Calculated properties

Q: What does LAK on r²SCAN geometries give for an O atom (bonded to 1 In and 2 Ga at 1.81 to 2.28 Å) in amorphous In-Ga-O with In:Ga = 1:5 (defect-free, quenched sample 3) (remark: such values missed their lab check; a learned potential made the glass; the sign means little, as η is near 1)?
A: The ¹⁷O quadrupole coupling constant (C_Q) is 5.08 MHz.

Q: What does r²SCAN+rVV10 give for a loss peak (mostly the O-H stretch of OH bonded to Hf; the higher in wavenumber of 2 such) in the infrared difference spectrum (after less before, reacting groups only, field normal to the surface, 20 cm-1 line width) of the step Hf-O-H* + SiMe3(NMe2) → Hf-O-SiMe3* + HNMe2 (earlier: HfCl4 binds at O-H and loses Cl as HCl, then H2O replaces the grafted group's Cl with OH, releasing HCl (three times)) on SiO2(101) (α-cristobalite, 4.9 single silanols/nm²) (1.6 nm² cell) (remark: not checked against measurements; the product may have lower forms)?
A: The per-cell reduction in infrared intensity I_IR, from peak height as a single-line equivalent is 100 km/mol.

Q: What does RPBE ΔSCF on r²SCAN+rVV10 geometries give for a W atom (in Cl3W; bonded to 3 Cl, and to 3 Pt of the surface) of the adsorbed product of the step WCl4* → WCl3* + Cl* (earlier: WCl5 dissociates at its bond to Cl) on uncovered (111) face of platinum (coverage 0.94 per nm²) (remark: not checked against measurements; the program warned about the relaxation's electronic state; the product may have lower forms; less sure for a transition metal in a compound)?
A: The XPS chemical shift of W 4f7/2 vs. W bonded to 6 F in WF6(g) (adsorbate-free surface work function added) is -6.65 eV.

Task: estimate the DFT (r2SCAN) result for a suspended (110)-oriented film, 0.62 nm in thickness, of cubic CoSi (P2_13, No. 198) (12 atomic layers, both faces Si-terminated and cut 0.58 Å above the next Co/Si layer, with 3.7 F atoms/nm² adsorbed in an ordered layer on the top face) (remark: not checked against measurements; magnetic here, unlike the bulk, perhaps spuriously).
Answer: surface binding energy per adsorbed F atom with respect to ½ F2 (negative if favourable, not ZPE-corrected) -3.92 eV

Q: What does r²SCAN on HSE06 geometries give for Ge on Zr's site next to Si on Zr's site in monoclinic ZrO2 (P21/c) (charge -1, spin 1/2, about C1 symmetry, nucleus: O with 3 Zr at 2.15 to 2.29 Å and 1 Ge at 2.36 Å, 2.36 Å from the atom with the most spin) (remark: this charge is never the stable one)?
A: The nuclear quadrupole coupling constant of ¹⁷O is 1.05 MHz and the ∫(ρ↑ − ρ↓) dV over the atom's Voronoi cell is 0.099 electrons.

Q: What does DFT (PBEsol) give for Sr4Zr3O10 in the Ruddlesden-Popper structure ((001) film at +2% biaxial strain, space group P21/c, the ideal Ruddlesden-Popper cell's axes a ≤ b) (remark: the same calculation in r2SCAN+rVV10 missed its lab check; the Ruddlesden-Popper cell can't hold tilts that may lower it; r2SCAN+rVV10 missed a lab check of how strain shifts anatase's soft mode)?
A: The soft phonon frequency for polarization along a is 104 cm-1, the soft TO mode frequency for E ∥ b is 104 cm-1, the soft-mode frequency (E ∥ c) is 127 cm-1, the fractional soft-mode contribution to ε_ion along a is 0.37, the soft-mode share of the b-axis lattice permittivity is 0.37 and the relative contribution of the soft mode to the lattice dielectric constant along c is 0.13.

Q: What does ωB97X-D3(BJ) give for an intermediate of the gas-phase ligand exchange MoCp2Cl2 + AlH3 → MoHCpCl2 + AlH2Cp (singlet, with both the old and the new bonds)?
A: The d(Al–C) for the bond formed by the reaction is 2.13 Å and the Mayer bond order of the Al–C bond formed in the reaction is 0.80.

Q: What does DFT (PBEsol) give for the band of the symmetric Mo-O stretch of O bonded to Mo (one mode per cell) at the reacting site after the step O-H* + MoO2Cl2 → O-MoO2Cl* + HCl on OH-terminated Si(111) (one OH per surface Si atom) (1.2 nm² cell) (remark: not checked against measurements; an idealized termination; the product may have lower forms; rough, from few k-points)?
A: The per-cell infrared absorption intensity summed over x and y in the surface plane is 120 km/mol.

Q: What does PBEsol ΔSCF on r²SCAN+rVV10 geometries give for a C atom (bonded to 3 H and C; C-C 1.54 Å) of intact adsorbed Ta(NtBu)(NEt2)3 on bare (0001) surface of α-Al2O3 (coverage 0.73 per nm²) (remark: its lab check passed, but had no case like this; partly dissociated, with a bond stretched by over 18%)?
A: The binding energy E_b of the carbon 1s level with respect to the vacuum level of the surface without adsorbates (calibrated to one measured line) is 290.43 eV.

Task: estimate the result of a collision-limit estimate on CCSD(T)//PBE0-D3(BJ) for the gas-phase reaction Zr(tBu)(OMe)3 → Zr(OMe)3 + tBu (remark: not checked against measurements).
Answer: log10(k∞,max/s⁻¹) at 400 °C 0.4

Q: What does LAK on r²SCAN geometries give for an In atom (with a share of the trapped electrons; neighbours O at 2.25, 2.30, 2.31, 2.34 and 2.44 Å; nearest metal In at 3.09 Å; 3.0 Å from the defect) at interstitial H (charge -1; as a hydroxyl; nearest metals Ga at 2.5 Å, In at 2.7 Å, In at 2.9 Å, In at 2.9 Å and In at 3.0 Å) in amorphous mixed oxide of indium, gallium and zinc in the atomic proportions 3:2:1 (remark: such values missed their lab check, which had only other elements; a learned potential made the glass; it may ionize in a larger cell; metals trap two of the electrons, and in HSE06 such forms are almost never as stable as charge +1; includes a lasting rearrangement of the glass)?
A: The ¹¹⁵In NQCC (C_Q) is -210 MHz and the η_Q is 0.73.

Task: estimate the hybrid DFT (HSE06) result for a pair made of substitutional Zr on the Al site and substitutional S on the N site in wurtzite AlN (charge +1, spin 1/2, about Cs symmetry, nucleus: N with 3 Al at 1.85 to 1.87 Å and 1 Zr at 2.13 Å, 2.13 Å from the atom with the most spin).
Answer: a_iso(¹⁴N) -0.86 MHz, nitrogen-14 anisotropic hyperfine parameter (A∥ − a)/2 2.26 MHz, C_Q(¹⁴N) -0.66 MHz, quadrupolar asymmetry parameter η_Q 0.47, ∫(ρ↑ − ρ↓) dV over the atom's Voronoi cell 0.054 electrons and p-orbital spin population in the atom's PAW sphere 0.016 electrons

Task: estimate the r²SCAN molecular dynamics result for the recoil ejection of F from the surface of HF/Ge(100) at a coverage of 0.8 HF per nm² (starting from the clean p(2×2) buckled-dimer surface) (kick along the outward normal to the F atom, which has 1 F-Ge bond to the surface and is outermost, 1.28 nm² cell at 0 K) (remark: not checked against measurements).
Answer: estimated residual outward kinetic energy of F after escape, for a recoil energy of 5.239 eV 0.13 eV and estimated residual outward kinetic energy of F after escape, for a recoil energy of 7.122 eV 2.12 eV

Task: estimate the r²SCAN molecular dynamics result for one impact of a neutral 5 eV Cl atom on reconstructed β-Si3N4(0001) without any termination (incident along the normal, aimed at a point 0.1 Å from the highest Si atom, on a line that passes 0.10 Å from Si 0.6 Å below the top and 1.66 Å from N at the top, slab at 0 K, at the moment of the greatest force on the projectile) (remark: one trajectory, not a mean).
Answer: force acting on the projectile 21.4 eV/Å, r_NN(projectile–Si) 1.66 Å, projectile depth coordinate measured from the host's highest atom (positive into the solid) -1.14 Å and kinetic energy of the projectile 1.08 eV

Q: What does rev-vdW-DF2 give for loss of one Cl atom from adsorbed AlCl2I to the surface, forming AlClI* and Cl*, on Al-terminated Ni2Al3(10-11) (remark: this method puts whole depositions too far uphill)?
A: The reaction energy at infinite separation of the adsorbed species is 0.03 eV.

Q: What does rev-vdW-DF2 give for the reaction Rh(CH2CHCHCH2)(Cp)* → Rh(CH2CHCHCH)(Cp)* + H* on Rh(111) precovered with 12.7 H per nm² (1.57 nm² cell) (remark: this method missed its lab check on clean surfaces' barriers)?
A: The transition-state energy referenced to the vapour-phase reactant is -0.81 eV.

Task: estimate the r²SCAN-D4/SMD//B3LYP-D4 result for the aqueous cleavage of the Ge-O bond of Ge(OGeH3)(OH)2-OGeH3 (a cluster model of GeO2) by H2O2 (keeping its O-O bond) (3 further explicit waters, etchant at 1 mol/L, associative path) (remark: this method missed its lab check).
Answer: ΔG of the product complex vs. separated reactants (25 °C) 22.0 kJ mol⁻¹

Task: estimate the PBEsol ΔSCF on r²SCAN+rVV10 geometries result for an N atom (in NH2; bonded to 2 H, and to Ga of the surface) of the adsorbed product of the step NH3 → NH2* + H* (NH3 dissociates at a bond to H) on clean GaAs(110) slab (coverage 0.74 per nm²) (remark: not checked against measurements; the product may have lower forms).
Answer: XPS chemical shift of N 1s vs. N bonded to 3 H in NH3(g) -3.58 eV

Task: estimate the r²SCAN+rVV10//rev-vdW-DF2 result for the reaction Ir(CH2CHCH2)(CO)3* + O* → Ir(CH2CHCH2)(CO)2* + CO2* on Ir(100) (remark: this method puts whole depositions too far uphill).
Answer: reaction energy at infinite separation of the adsorbed species 0.39 eV

Task: estimate the DFT (r2SCAN) result for an O atom (bonded to 2 In and 1 Ga; 3.93 Å from the defect) at interstitial H (charge -1; as a hydroxyl; nearest metals In at 2.5 Å, In at 2.5 Å, In at 2.6 Å, In at 2.8 Å and Ga at 3.0 Å) in amorphous In-Ga-O with In:Ga = 1:1 (remark: such values missed their lab check; a learned potential made the glass; metals trap two of the electrons, and in HSE06 such forms are almost never as stable as charge +1; includes a lasting rearrangement of the glass).
Answer: ¹⁷O quadrupole coupling constant (C_Q) 5.08 MHz and η_Q 0.84

Task: estimate the DFT (r2SCAN) result for an O atom (bonded to 2 Ga and 2 Zn; 2.74 Å from the defect) at interstitial H (charge +1; as a hydroxyl; nearest metals Ga at 2.5 Å, Ga at 2.6 Å, Ga at 2.7 Å, Zn at 2.9 Å and Ga at 2.9 Å) in amorphous Ga-Zn-O with Ga:Zn = 2:1 (remark: not checked against measurements; a learned potential made the glass; includes a lasting rearrangement of the glass; without the cell's charged background, about 0.2 eV higher per unit of positive charge; with the core hole its sign may differ).
Answer: initial-state ΔBE(O 1s) vs. the O mean in the defect-free film 0.01 eV and O 1s BE shift (initial state only, same atom, defective minus pristine) 0.03 eV

Q: What does r²SCAN+rVV10 give for an N atom (in C16H41HfN4, which has no bond to the surface; bonded to H, 2 C and Hf) of reacted Hf(NEt2)4 (turned into C16H41HfN4 (with H from the slab, with no bond to the surface)) on Ru(0001) with 1 ML of H in fcc sites (coverage 0.63 per nm²) (remark: other products may be lower)?
A: The N–H bond length is 1.03 Å, the distance from N to its nearest bonded C neighbour is 1.49 Å, the max. N-C bond distance is 1.50 Å, the N–Hf bond length is 2.31 Å and the perpendicular height above the outermost heavy atom of the adsorbate-free substrate is 3.8 Å.

Q: What does rev-vdW-DF2 on r²SCAN+rVV10 geometries give for one HF molecule on a suspended 1H-MoS2 monolayer with a nanopore of one ring, three Mo and three S columns missing (remark: r2SCAN+rVV10 missed its lab check on the few such cases measured; the empty sheet may be in a higher spin state; one such state, which may not be the lowest)?
A: The dissociative adsorption energy E_ads,diss, referenced to the gas-phase molecule is -2.07 eV.

Q: What does LAK on r²SCAN geometries give for an O atom (of a hydroxyl; neighbours Ga at 1.96 Å (which has 5 O), Ga at 2.09 Å (5 O), In at 2.19 Å (6 O); H at 0.989 Å; 0.99 Å from the defect) at interstitial H (charge +1; as a hydroxyl; nearest metals Ga at 2.6 Å, Ga at 2.6 Å, In at 2.7 Å, Zn at 2.8 Å and Ga at 2.8 Å) in amorphous mixed oxide of indium, gallium and zinc in the atomic proportions 2:3:1 (remark: such values missed their lab check; a learned potential made the glass; includes a lasting rearrangement of the glass)?
A: The ¹⁷O quadrupole coupling constant (C_Q) is -4.94 MHz and the η_Q is 0.39.

Q: What does r²SCAN+rVV10 on rev-vdW-DF2 geometries give for an ordered monolayer of the thiol C8H18S (R-SH → RS* + ½ H2, R = octyl) on clean Ta-terminated θ-TaN(0001) (3.84 molecules per nm², 2 per cell) (remark: not checked against measurements; the uncoated surface has a lower, rebuilt form)?
A: The SAM formation energy per molecule vs the unfunctionalized surface and gas-phase precursor (negative if exothermic) is -3.76 eV.

Q: What does ωB97M-V//r²SCAN+rVV10 give for EtOH adsorbed on hydroxylated tetragonal SrTiO3(001), SrO-ended, with 3.3 OH that bridge two Sr and 3.3 lattice OH per nm² (coverage 0.83 per nm², intact) (remark: not checked against measurements; the real surface's reconstruction is left out; the surface is metastable, as it has a lower form; at best metastable, as a reacted form is lower in r2SCAN+rVV10)?
A: The E_slab+ads − E_slab − E_ads,free is -1.12 eV.

Q: What does r²SCAN+rVV10 give for fluorinated anatase TiO2(001), with 4.7 terminal F per nm², after replacing 3.1 O per nm² by 2 F each (1.28 nm² cell) (remark: a rebuilt layer, which a real surface needn't reach; from a provisional projection)?
A: The initial-state average ICOHP of the back bonds to O left unbroken, for surface Ti that gains 1 added F neighbors is -4.30 eV and the mean ICOHP of the intact Ti–O back bonds after modification, for surface Ti bonded to 1 added F is -4.40 eV.

Task: estimate the r²SCAN+rVV10 result for a neutral Zn atom on Al's site in clean (110)-oriented AlSb surface (1.61 nm² cell).
Answer: net atomic charge of Zn from Bader analysis, top layer 0.32 e, QTAIM charge of the Zn atom in the second atomic layer 0.33 e, third-layer Zn Bader charge 0.34 e, Bader charge of Zn in layer 4 0.35 e and sixth-layer Zn Bader charge 0.35 e

Q: What does r²SCAN+rVV10//rev-vdW-DF2 give for Al(CH3)Cl adsorbed on Al/Ru-terminated RuAl(110) (remark: the same calculation in rev-vdW-DF2 missed its lab check; the slab's lower magnetic state isn't used)?
A: The formation energy referenced to solid Al and gas-phase CH4, HCl and H2 is -2.44 eV.

Q: What does DFT (r2SCAN) give for a pair made of substitutional Li on the Ga site and substitutional As on the N site in wurtzite GaN (charge 0, atom: Ga with 3 N at 1.93 to 1.94 Å and 1 As at 2.34 Å, 2.3 Å from the defect) (remark: HSE06 may give another structure)?
A: The Ga Bader charge q (ground state) is 1.40 e and the defect-induced change in the Bader charge on gallium is -0.21 e.

Q: What does rev-vdW-DF2 give for the band of the C-H stretch of CH3 bonded to three Mo (one mode per cell) at the reacting site after the step GaMe3 → GaMe2* + Me* on uncovered (110) face of molybdenum (1.1 nm² cell) (remark: not checked against measurements; the product may have lower forms)?
A: The surface-normal component of the infrared intensity per cell is 0.1 km/mol.

Task: estimate the PBEsol ΔSCF on r²SCAN+rVV10 geometries result for a surface Ga atom (bonded to 3 O, and to F of the adsorbate; 0.1 Å below the adsorbate-free surface's top heavy atom) beside reacted SiF4 (split into F3Si (on Ga and O) and F (on Ga)) on pristine β-Ga2O3(010) (coverage 0.73 per nm²) (remark: its lab check passed, but had no case like this; the surface is metastable, as it has a lower form; its calibration, in a metal, may not carry over; other products may be lower).
Answer: binding energy E_b of the gallium 2p3/2 level with respect to the vacuum level of the surface without adsorbates (calibrated to one measured line) 1123.08 eV